BaSrSi [F-43m] | AM05 | V/N: 38.9 Å^3/atom
tetragonal Ca$_4$ZnO$_5$ [#79], sheared by +3.6% between the [001] and [110] axes | DFT (r2SCAN) | theoretical E$_g$^dir: 3.878 eV
orthorhombic In$_2$Al$_2$NP$_3$ [#25], -1.5% axial strain in the [010] direction | GFN1-xTB (tight binding) | softest optical mode frequency at q = 0 (negative if unstable): 53.64 cm-1
orthorhombic ZrMoS$_4$ [#59], +2.4% axial strain in the [100] direction | GFN1-xTB (tight binding) (remark: doubtful: it relaxed to a cell whose proportions differ from the given one's by over 8%) | strain energy E$_s$: 3.334 meV per atom | uniaxial normal stress (compression negative): 2.003 GPa